Computed values

Pd9BaCs5Se12 (Fmm2) by DFT (r2SCAN) => net magnetization 0.00 μB/atom
IrAl5Cu6Te12 (I-4) by r2SCAN+rVV10 => largest atom-resolved magnetic moment 0.50 Bohr magnetons, magnetization 0.00 T, unsigned degree of spin polarisation at E_F 0.00 %, energetic preference for ferromagnetism over the lowest-lying alternative ordering -19 meV per magnetic atom
BeLi3Na3S4 (P6_3mc) by G₀W₀@r2SCAN => G₀W₀ onset energy for fast impact ionization by hot electrons 9 eV, hole energy at the onset of rapid impact ionization from G₀W₀ 11.1 eV, G0W0 quasiparticle lifetime of electrons 15 eV above the conduction band minimum 0.72 fs, calculated G0W0 quasiparticle gap used in the ionisation rate calculation 5.52 eV
Cu2Pt6B (P-62m), (10-10)-oriented surface, slab: large by learned potential, on a structure that it relaxed and DFT didn't => ΔE_O* (MLFF energy and relaxation, not DFT-relaxed) 0.05 eV, OH adsorption energy E_ads by machine-learned force field (MLFF-optimised geometry, not re-optimised with DFT) -0.65 eV, machine-learning force field (MLFF) ΔE_ads(O) − ΔE_ads(OH) after MLFF relaxation with no DFT refinement 0.71 eV
Ga2Sc2MgO7 (P6_3mc), (20-21)-oriented surface by DFT (r2SCAN) => surface energy per unit area 1.34 J m⁻²
quadruple perovskite Ru4Cu3NdO12 by DFT (r2SCAN) => D_calc 7.46 g/cm³, signed distance to the hull of all other phases (positive above) 14 meV/atom, DOS at the Fermi level 0.37 per eV per atom
Pt3Co2Mo2Nb8 (Pm) by DFT (r2SCAN) => calculated band-gap energy 0.00 eV
Pb3BiRhIr3O14 (R-3m), neutral O vacancy by DFT (r2SCAN) => change in total supercell magnetisation on introducing a vacancy 0.00 Bohr magnetons
AlCuFe6C (F-43m), (110)-oriented surface by DFT (r2SCAN) => surface energy per unit area 2.40 J m⁻²
Mn23B2C4 (Imm2), (001) surface by DFT (r2SCAN) => surface energy per unit area 1.88 J m⁻²
ZnPd2Si (Fm-3m), (111)-oriented surface by DFT (r2SCAN) => surface energy per unit area 0.98 J m⁻²
SbB3N3F3 (P1) by r2SCAN+rVV10 => ΔE_f -1.83 eV atom⁻¹
PrCaGe3 (Cmcm) by DFT (r2SCAN) => shear modulus 28 GPa, tensile modulus 73 GPa
Hf3Li2Te7 (R3), (0001)-oriented surface by DFT (r2SCAN) (remark: may be polar) => surface energy per unit area 0.24 J m⁻²
BAs3O6 (P1) by hybrid DFT (HSE06) => net magnetization 0.00 μB/atom
InZnHgLiS4 (I-4) by r2SCAN+rVV10 => net magnetization 0.00 μB/atom
BeHg3S4 (I-42m) by py-sc-fermi, on r2SCAN's energies with HSE06's band edges => Fermi level relative to the VBM at room temperature 0.34 eV, log10 valence-band hole density (cm⁻³, T = 300 K) 13.9, log₁₀(N_A/cm⁻³) for all dissolved acceptor atoms 19.9
AcPb2Br2F5 (P4/nmm), (101)-oriented surface by r2SCAN+rVV10 => surface energy per unit area 0.55 J m⁻²
Li3PoF (Pm-3m), hydrogen interstitial defect (H_i) by r2SCAN+rVV10, against HSE06's band edges => defect donor level below the conduction band edge 2.34 eV, acceptor transition level relative to the valence band maximum 0.81 eV, depth ΔE of the deepest defect level from the closer of E_c and E_v 0.81 eV, formation energy of H_i⁺ at the VBM 1.35 eV
VTa4C5 (I4/m) by DFT (r2SCAN) => calculated band-gap energy 0.00 eV
MnTiO4 (P21/c) by r2SCAN+U => ΔE_f -2.55 eV atom⁻¹
BiSc2Sb (R-3m) by r2SCAN+rVV10 => D_calc 6.73 g/cm³, signed distance to the hull of all other phases (positive above) 7 meV/atom, E_coh per atom 4.44 eV atom⁻¹, DOS at the Fermi level 0.15 per eV per atom
Sc17Ti4Ta4C21 (P-1) by DFT (r2SCAN) (remark: the magnetic order is undecided) => net magnetization 0.07 μB/atom
TlBO3 (Pnma) by hybrid DFT (HSE06) => calculated band-gap energy 2.30 eV